vdW-DF-cx run on γ-CuI (F-43m) finished: TO phonon at Γ = 139 cm⁻¹ [measured: zone-centre TO phonon = 128 cm⁻¹ (zinc blende, 190 K, Raman)]
r2SCAN+D3 run on α-KHF2 (I4/mcm) (remark: the highest polar mode's) finished: TO phonon at Γ = 1378 cm⁻¹